{"formula": "ferroelectric Pca2_1 Hf0.5Zr0.5O2(111) film sandwiched between Ru(0001) electrodes under short-circuit conditions", "case": "6 cation planes thick, ordered alloy, hcp Ru strained to fit the film, abrupt single-domain model, polarization counted from cubic fluorite, with Nb in place of the metal of the electrode's first plane at its top interface, at the top electrode", "xc": "TASK on r²SCAN+rVV10 geometries", "remark": "the same calculation in r2SCAN+rVV10 missed its lab check; includes any change in the interface's bonding", "n-type SBH difference between polarization states (away from minus toward the electrode) [eV]": -0.27}
{"formula": "short-circuited TiN(111)/Hf0.5Zr0.5O2(001)/TiN(111) capacitor with a polar Pca2_1 film and Ti-terminated electrodes", "case": "8 cation planes thick, ordered alloy, rock-salt TiN strained to fit the film, abrupt single-domain model, polarization counted from cubic fluorite, with Hf in place of all the outermost cations at its top interface, at the top electrode", "xc": "r²SCAN+rVV10", "remark": "this method missed its lab check; includes any change in the interface's bonding", "n-type SBH difference between polarization states (away from minus toward the electrode) [eV]": -0.15, "effective screening length λ_eff [Å]": -0.013}
{"formula": "ferroelectric Pca2_1 Hf0.5Zr0.5O2(001) film sandwiched between W(110) electrodes under short-circuit conditions", "case": "8 cation planes thick, ordered alloy, bcc W strained to fit the film, single domain, polarization counted from cubic fluorite, with Sn in place of all the outermost cations at its top interface, at the bottom electrode", "xc": "RPBE on r²SCAN+rVV10 geometries", "remark": "the same calculation in r2SCAN+rVV10 missed its lab check; an interface reacted; includes any change in the interface's bonding", "n-type SBH difference between polarization states (away from minus toward the electrode) [eV]": -0.28}
{"formula": "a shorted capacitor of polar (Pca21) ZrO2 (001) between Ti-ended TiN(111) electrodes", "case": "8 cation planes thick, rock-salt TiN strained to fit the film, abrupt single-domain model, polarization counted from cubic fluorite, with 1/2 O removed and 1/2 F added for each outermost cation at its top interface, at the top electrode", "xc": "r²SCAN+rVV10", "remark": "this method missed its lab check; a band edge is near the Fermi level in r2SCAN+rVV10, so carriers may spill into the film; electrons in the film probably pin an interface's barrier; includes any change in the interface's bonding", "n-type SBH difference between polarization states (away from minus toward the electrode) [eV]": 0.08}
{"formula": "ferroelectric Pca2_1 ZrO2(111) film sandwiched between Ru(0001) electrodes under short-circuit conditions", "case": "10 cation layers thick, hcp Ru strained to match the film, abrupt interfaces, single domain, polarization relative to cubic fluorite", "xc": "PBEsol on r²SCAN+rVV10 geometries", "remark": "the same calculation in r2SCAN+rVV10 missed its lab check; includes any change in the interface's bonding", "n-type SBH difference between polarization states (away from minus toward the electrode) [eV]": -0.22}
{"formula": "a shorted capacitor of polar (Pca21) ZrO2 (001) between W(110) electrodes", "case": "8 cation planes thick, bcc W strained to fit the film, abrupt single-domain model, polarization counted from cubic fluorite, with 1/2 O removed and 1/2 N added for each outermost cation at its top interface, at the bottom electrode", "xc": "LDA on r²SCAN+rVV10 geometries", "remark": "the same calculation in r2SCAN+rVV10 missed its lab check; includes any change in the interface's bonding", "n-type SBH difference between polarization states (away from minus toward the electrode) [eV]": -0.32}
{"formula": "short-circuited metal-insulator-metal stack (metal: Mo(110), insulator: wurtzite Al0.67Sc0.33N(0001))", "case": "8 cation planes thick, ordered alloy with zigzag chains of the rarer cation, bcc Mo strained to fit the film, single domain, with Ga in place of all the outermost cations at its top interface, at the bottom electrode", "xc": "PBEsol on r²SCAN+rVV10 geometries", "remark": "the same calculation in r2SCAN+rVV10 missed its lab check; an interface reacted; includes any change in the interface's bonding", "n-type SBH difference between polarization states (away from minus toward the electrode) [eV]": -0.52}
{"formula": "a shorted capacitor of tetragonal (P4mm) PbZr0.5Ti0.5O3 (001) between Au(001) electrodes", "case": "16 cation planes thick, ending in (Zr,Ti)O2 below and PbO above, ordered alloy, fcc Au strained to fit the film, abrupt single-domain model, at the bottom electrode", "xc": "PBEsol on r²SCAN+rVV10 geometries", "remark": "the same calculation in r2SCAN+rVV10 missed its lab check; sensitive to the k-mesh; includes any change in the interface's bonding", "n-type SBH difference between polarization states (away from minus toward the electrode) [eV]": 1.18}